- Ga3InSb4 (P-43m): GGA-PBE enthalpy of mixing ΔH_mix from the F-43m end members InSb and GaSb 12.83 meV per atom
- CuAu-ordered InGaSb2 (P-4m2): revPBE (remark: doubtful: it includes the strain energy of another functional's geometry) enthalpy of mixing ΔH_mix from the F-43m end members InSb and GaSb 14.28 meV per atom